CoRhAs2 (space group #31)
functional: HISS+SOC
cell volume per atom: 14.0 Å³/atom

InAlB2Sb2P2 (space group #25)
functional: r2SCAN+SOC
cell volume per atom: 20.0 Å³/atom

Cd2HgSnS4 (space group #25)
functional: PBEsol+D3(BJ)+U
calculated direct band gap: 1.124 eV

RuB2 (space group Pmmn), -0.5% biaxial strain in the (010) plane
functional: LDA
D(E) averaged from about 0.2 eV below to about 0.2 eV above EF: 0.210 states/eV per atom